Compound, System, Method, Remark, Result
α-cristobalite SiO2(101) with 4.9 single silanols per nm², "surface O atom (bonded to Si, and to Si of the adsorbate; level with the adsorbate-free surface's top heavy atom) beside the adsorbed product of the step O-SiH2I* + O3 → O-SiHI(OOOH)* (earlier: SiH2I2 binds at O-H and loses I as HI), coverage 0.61 per nm²", r2SCAN ΔSCF on r2SCAN+rVV10 geometries, "its lab check passed, but had no case like this; the product may have lower forms", "O 1s binding energy (referenced to the vacuum level of the adsorbate-free surface, calibrated to one measured line) 538.27 eV; O 1s relative binding energy (substrate line set to zero) 0.30 eV; O 1s initial-state shift vs. the substrate line 0.41 eV; final-state component of the O 1s CLS (referenced to the substrate line) -0.11 eV"
hydroxylated α-Al2O3 (0001) facet with bridge-bonded OH at a surface concentration of 15.3/nm², "surface O atom (bonded to H and 2 Al, and to Zr of the adsorbate; donating 2 H bonds to O; level with the adsorbate-free surface's top heavy atom) beside the adsorbed product of the step O-H* + Zr(NEtMe)4 → O-Zr(NEtMe)3* + HNEtMe, adsorption density 0.73 nm⁻²", HSE06 ΔSCF on r2SCAN+rVV10 geometries, "its lab check passed, but had no case like this; the product may have lower forms", "O 1s binding energy (referenced to the vacuum level of the adsorbate-free surface, calibrated to one measured line) 535.53 eV; O 1s relative binding energy (substrate line set to zero) 1.38 eV"
bare monoclinic HfO2(001), "O atom (in HO2; bonded to O, and to Hf of the surface) of reacted H2O2 (split into HO2 (on Hf) and H (on O)), coverage 0.95 per nm²", HSE06 ΔSCF on r2SCAN+rVV10 geometries, "its lab check passed, but had no case like this; the surface is metastable, as it has a lower form; other products may be lower; less sure, as electrons probably drifted into a level that the hole pulls down", "O 1s binding energy (referenced to the vacuum level of the adsorbate-free surface, calibrated to one measured line) 538.09 eV; O 1s relative binding energy (substrate line set to zero) 2.05 eV"
"hydroxylated wurtzite ZnO(10-10), with 3.0 terminal OH, 3.0 bridging OH and 3.0 H2O per nm²", "surface O atom (bonded to Mo of the adsorbate; accepting an H bond from O; 2.0 Å above the adsorbate-free surface's top heavy atom) beside reacted MoF6 (turned into F6MoO (with O from the slab, on Zn)), coverage 0.75 per nm²", HSE06 ΔSCF on r2SCAN+rVV10 geometries, "its lab check passed, but had no case like this; other products may be lower; less sure, as electrons probably drifted into a level that the hole pulls down", "O 1s binding energy (referenced to the vacuum level of the adsorbate-free surface, calibrated to one measured line) 536.45 eV; O 1s relative binding energy (substrate line set to zero) 1.50 eV"
(001)-oriented anatase TiO2 after surface hydroxylation (4.7 × 10¹⁴ terminal OH groups/cm²), "O atom (in C4H11O3Ti; bonded to C and Ti) of the adsorbed product of the step O-Ti(OEt)3* + H2O → O-Ti(OH)(OEt)2* + EtOH (earlier: Ti(OEt)4 monomer binds at O-H and loses OEt as EtOH), adsorption density 0.78 nm⁻²", PBEsol ΔSCF on r2SCAN+rVV10 geometries, "its lab check passed, but had no case like this; the real surface's full reconstruction is left out; the product may have lower forms", "O 1s binding energy (referenced to the vacuum level of the adsorbate-free surface, calibrated to one measured line) 536.57 eV; O 1s relative binding energy (substrate line set to zero) 0.89 eV"
OH-terminated m-ZrO2(-111) (4.5 bridging OH nm⁻²), "surface O atom (bonded to H and Zr, and to Zr of the adsorbate; 0.4 Å above the adsorbate-free surface's top heavy atom) beside intact adsorbed ZrCp(NMe2)3, adsorption density 0.75 nm⁻²", PBEsol ΔSCF on r2SCAN+rVV10 geometries, "its lab check passed, but had no case like this; partly dissociated, with a bond stretched by over 18%; a bond of the surface opens", "O 1s binding energy (referenced to the vacuum level of the adsorbate-free surface, calibrated to one measured line) 535.94 eV; O 1s relative binding energy (substrate line set to zero) 1.11 eV"